First-principles data

r2SCAN ΔSCF on r2SCAN+rVV10 geometries predicts that a Cl atom (bonded to Al; one of 2 alike) of intact adsorbed AlMeCl2 on Si(100)-(2×1), with one OH and one H on each dimer, and every OH on the same side of the row (coverage 0.85 per nm²) (remark: its lab check passed, but had no case like this; the surface is metastable, as it has a lower form) has a Cl 2p3/2 binding energy (referenced to the vacuum level of the adsorbate-free surface, calibrated to one measured line) of 203.28 eV. HSE06 gives Zn on Hf's site near the interface of amorphous HfO2 on amorphous InGa3Zn2O8 (2.5 Å into the amorphous HfO2 from interface 2, at a site bonded to 6 O) (remark: one site in one model; includes a wider rearrangement of the stack; involves a charge at which the stack's own anions bond to each other; not converged with the cell's size; this method missed its lab check) an effective correlation energy U_eff at charge state +1 of -0.91 eV, an effective correlation energy U_eff at charge state 0 of 1.57 eV and an effective correlation energy U_eff at charge state -1 of -1.23 eV.